{"formula": "rock-salt PbSe", "case": "-2% [111] uniaxial strain", "xc": "GW (G0W0 from PBE)", "computed band gap [eV]": 0.41, "experiment": "unstrained PbSe (NaCl type, Fm-3m): band gap = 0.26 eV (at L)"}